{"compound": "4H-SiC", "space_group": "P63mc", "system": "interstitial O, 4H polytype, charge -2, no free-carrier scattering, 1e20 defects/cm³, 300 K, relaxation-time approximation", "method": "r2SCAN + T-matrix and Boltzmann transport", "remark": "this method missed its lab check on dopants that give free carriers; the defect's scattering is probably a little low", "upper cutoff frequency for 50% of the cumulative phonon thermal conductivity [THz]": 3.8, "phonon mean-free-path threshold below which 50% of heat conduction occurs [nm]": 890}
{"compound": "corundum (Al2O3)", "system": "oxygen-site selenium, uncharged defects at 1E20/cm3, 300 K, relaxation-time approx.", "method": "r2SCAN + T-matrix and Boltzmann transport", "remark": "this method missed its lab check", "upper cutoff frequency for 50% of the cumulative phonon thermal conductivity [THz]": 3.9, "phonon mean-free-path threshold below which 50% of heat conduction occurs [nm]": 47}
{"compound": "wurtzite BeO", "space_group": "P63mc", "system": "Zn on Be's site, charge -2, no free-carrier scattering, 1e20 defects/cm³, 300 K, relaxation-time approximation", "method": "PBEsol (partly with r2SCAN force constants) + T-matrix and Boltzmann transport", "remark": "the same calculation in r2SCAN missed its lab check on dopants that give free carriers; the defect's scattering is probably a little low", "upper cutoff frequency for 50% of the cumulative phonon thermal conductivity [THz]": 8.5, "phonon mean-free-path threshold below which 50% of heat conduction occurs [nm]": 28}
{"compound": "zinc-blende AlAs", "space_group": "F-43m", "system": "Sn on As's site, charge -1, no free-carrier scattering, 1e20 defects/cm³, 300 K, relaxation-time approximation", "method": "r2SCAN + T-matrix and Boltzmann transport", "remark": "this method missed its lab check on dopants that give free carriers; the defect's scattering is probably a little low", "upper cutoff frequency for 50% of the cumulative phonon thermal conductivity [THz]": 1.7, "phonon mean-free-path threshold below which 50% of heat conduction occurs [nm]": 280}
{"compound": "cubic BAs", "space_group": "F-43m, #216", "system": "interstitial lithium, BTE-RTA, T = 300 K, q = +1, n_def = 1e20 cm⁻³, carrier-phonon scattering not included", "method": "PBEsol (partly with r2SCAN force constants) + T-matrix and Boltzmann transport", "remark": "the same calculation in r2SCAN missed its lab check on dopants that give free carriers", "upper cutoff frequency for 50% of the cumulative phonon thermal conductivity [THz]": 4.0, "phonon mean-free-path threshold below which 50% of heat conduction occurs [nm]": 390}
{"compound": "magnesium oxide MgO", "system": "magnesium-site yttrium, BTE-RTA, T = 300 K, q = +1, n_def = 1e20 cm⁻³, carrier-phonon scattering not included", "method": "r2SCAN + T-matrix and Boltzmann transport", "remark": "this method missed its lab check on dopants that give free carriers; the defect's scattering is probably a little low", "upper cutoff frequency for 50% of the cumulative phonon thermal conductivity [THz]": 6.1, "phonon mean-free-path threshold below which 50% of heat conduction occurs [nm]": 28}
{"compound": "zinc oxide ZnO", "system": "zinc-site arsenic, BTE-RTA, T = 300 K, q = +1, n_def = 1e20 cm⁻³, carrier-phonon scattering not included", "method": "HSE06 (partly with r2SCAN force constants) + T-matrix and Boltzmann transport", "remark": "the same calculation in r2SCAN missed its lab check on dopants that give free carriers; the defect's scattering is probably a little low", "upper cutoff frequency for 50% of the cumulative phonon thermal conductivity [THz]": 1.7, "phonon mean-free-path threshold below which 50% of heat conduction occurs [nm]": 96}
{"compound": "zinc-blende GeSi", "space_group": "F-43m", "system": "Re on Si's site, ordered model, charge -1, no free-carrier scattering, 1e20 defects/cm³, 300 K, relaxation-time approximation", "method": "PBEsol (partly with r2SCAN force constants) + T-matrix and Boltzmann transport", "remark": "the same calculation in r2SCAN missed its lab check on dopants that give free carriers; the real, disordered material conducts heat much less well", "upper cutoff frequency for 50% of the cumulative phonon thermal conductivity [THz]": 1.3, "phonon mean-free-path threshold below which 50% of heat conduction occurs [nm]": 270}
{"compound": "diamond (C)", "system": "substitutional manganese dopant, BTE-RTA, T = 300 K, q = -1, n_def = 1e20 cm⁻³, carrier-phonon scattering not included", "method": "r2SCAN + T-matrix and Boltzmann transport", "remark": "this method missed its lab check on dopants that give free carriers", "upper cutoff frequency for 50% of the cumulative phonon thermal conductivity [THz]": 5.4, "phonon mean-free-path threshold below which 50% of heat conduction occurs [nm]": 950}
{"compound": "c-BN", "system": "boron-site silicon, BTE-RTA, T = 300 K, q = +1, n_def = 1e20 cm⁻³, carrier-phonon scattering not included", "method": "PBEsol (partly with r2SCAN force constants) + T-matrix and Boltzmann transport", "remark": "the same calculation in r2SCAN missed its lab check on dopants that give free carriers; the defect's scattering is probably a little low", "upper cutoff frequency for 50% of the cumulative phonon thermal conductivity [THz]": 7.5, "phonon mean-free-path threshold below which 50% of heat conduction occurs [nm]": 410}
{"compound": "Ge", "system": "substitutional silicon dopant, uncharged defects at 1E20/cm3, 300 K, relaxation-time approx.", "method": "PBEsol (partly with r2SCAN force constants) + T-matrix and Boltzmann transport", "remark": "the same calculation in r2SCAN missed its lab check; the host's gap nearly or wholly closes in this functional", "upper cutoff frequency for 50% of the cumulative phonon thermal conductivity [THz]": 1.2, "phonon mean-free-path threshold below which 50% of heat conduction occurs [nm]": 490}
{"compound": "diamond cubic Si", "space_group": "Fd-3m", "system": "interstitial Fe, neutral, 2 unpaired electrons, 1e20 defects/cm³, 300 K, relaxation-time approximation", "method": "PBEsol (partly with r2SCAN force constants) + T-matrix and Boltzmann transport", "remark": "the same calculation in r2SCAN missed its lab check; leaves out scattering by the defect's spin or reorientation; from a small supercell, whose images affect the defect strongly", "upper cutoff frequency for 50% of the cumulative phonon thermal conductivity [THz]": 1.6, "phonon mean-free-path threshold below which 50% of heat conduction occurs [nm]": 1300}
{"compound": "beta-Si3N4", "system": "silicon-site lanthanum, charge state -1, off-site La (interstitial–vacancy-like), free-carrier scattering neglected, defect concentration 1×10²⁰ cm⁻³, 300 K, RTA", "method": "r2SCAN + T-matrix and Boltzmann transport", "remark": "this method missed its lab check on dopants that give free carriers; the defect's scattering is probably a little low; this method makes the pure crystal's conductivity far too high", "upper cutoff frequency for 50% of the cumulative phonon thermal conductivity [THz]": 3.9, "phonon mean-free-path threshold below which 50% of heat conduction occurs [nm]": 99}
{"compound": "zinc indium gallium oxide ZnInGaO4", "space_group": "R3m, #160", "system": "gallium-site germanium, modeled as ordered, q = +1 defects at 1E20/cm³, 300 K, single-mode relaxation-time approximation, no phonon scattering by electrons or holes", "method": "PBEsol (partly with r2SCAN force constants) + T-matrix and Boltzmann transport", "remark": "the same calculation in r2SCAN missed its lab check on dopants that give free carriers; the defect's scattering is probably a little low; the real, disordered material conducts heat much less well", "upper cutoff frequency for 50% of the cumulative phonon thermal conductivity [THz]": 1.7, "phonon mean-free-path threshold below which 50% of heat conduction occurs [nm]": 170}
{"compound": "indium phosphide InP", "system": "interstitial fluorine, BTE-RTA, T = 300 K, q = -1, n_def = 1e20 cm⁻³, carrier-phonon scattering not included", "method": "PBEsol (partly with r2SCAN force constants) + T-matrix and Boltzmann transport", "remark": "the same calculation in r2SCAN missed its lab check on dopants that give free carriers; the defect's scattering is probably a little low", "upper cutoff frequency for 50% of the cumulative phonon thermal conductivity [THz]": 1.3, "phonon mean-free-path threshold below which 50% of heat conduction occurs [nm]": 470}
{"compound": "indium nitride InN", "system": "nitrogen-site fluorine, BTE-RTA, T = 300 K, q = +2, n_def = 1e20 cm⁻³, carrier-phonon scattering not included", "method": "PBEsol (partly with r2SCAN force constants) + T-matrix and Boltzmann transport", "remark": "the same calculation in r2SCAN missed its lab check on dopants that give free carriers; the defect's scattering is probably a little low; the host's gap nearly or wholly closes in this functional", "upper cutoff frequency for 50% of the cumulative phonon thermal conductivity [THz]": 1.5, "phonon mean-free-path threshold below which 50% of heat conduction occurs [nm]": 470}